diffusion of the interstitial F in bulk NiSi2 / r2SCAN (remark: this method missed its lab check) / barrier to migration 0.98 eV
amorphous In-Ga oxide (In:Ga = 2:1), O atom (bonded to 3 In; to 3 In and 1 Ga without the defect; 3.66 Å from the defect) at interstitial H (charge -1; as H on metal; nearest metals In at 2.0 Å, In at 2.0 Å, Ga at 3.0 Å, Ga at 3.2 Å and In at 3.5 Å) / HSE06 on r2SCAN geometries (remark: such values missed their lab check; a learned potential made the glass; usually not the lowest form at this charge; includes a lasting rearrangement of the glass; the sign means little, as η is near 1) / nuclear quadrupole coupling constant C_Q of ¹⁷O 3.01 MHz